{"compound": "monoclinic ZrO2", "space_group": "P21/c", "system": "Nb on Zr's site next to Sr on Zr's site, charge 0, spin 1/2, about C1 symmetry, nucleus: Zr with 7 O at 2.04 to 2.32 Å, 3.91 Å from the atom with the most spin", "method": "PBEsol on HSE06 geometries", "remark": "this charge is never the stable one; the sign means little, as η is near 1", "⁹¹Zr quadrupole coupling constant CQ [MHz]": 23.7}